The (110) surface plane of AgPdRhO4 (Imma, orthorhombic) (terminated by a half layer of Ag, with 2 O beneath) was studied in r2SCAN, where its E_surf equals 1.3 J m⁻².
Within r2SCAN+rVV10 with HSE06 band edges, the point defect Sb_Zn in ZnSnSb2 (I-42d, tetragonal) (remark: further charges may be stable) is found to have a N_unpaired (q = +2) of 1 and a N_unpaired (q = +1) of 0.00.